First-principles data

compound & symmetry & system & theory & result \\
\hline
VNi$_4$Cu$_2$Pb & I-4m2, #119 & - & r²SCAN & average volume per atom 13.6 A^3/atom \\
Zn$_7$Ge(SH)$_8$Cl$_8$(011) & P1, #1 & - & r²SCAN & surface formation energy 0.20 J/m² \\
ZnH(OH) & Pnma, #62 & - & r²SCAN & average volume per atom 9.9 A^3/atom \\
Bi$_2$TeS$_2$ & R-3m, #166 & - & HSE06+D3 & theoretical min. direct gap 1.87 eV; theoretical electronic band gap E$_g$ with SOC included 0.65 eV; D$_{calc}$ 6.77 g/cc; formation energy with respect to competing phases 134 meV per atom \\
kesterite Ag2ZnGeS4 & I-4 & - & an optimally tuned hybrid (PBE-based) & tuned amount of Fock exchange in the short range 27.3 %; spatial spread of the Wannier orbital on which the hybrid functional is tuned 2.17 Å² \\
CdHfO$_3$ & R-3, #148 & - & r²SCAN & shear modulus 51 GPa; Young's modulus E 138 GPa \\
CsNbTeO6 & Ima2 & (011) surface & r²SCAN & surface formation energy 1.07 J/m² \\
PdPt$_3$Sn$_4$S$_4$(001) & P-1, #2 & - & the study of adsorption in HSE06 (starting from r2SCAN+rVV10's structures) & E$_{ads}$ of CO (HSE06) -0.87 eV \\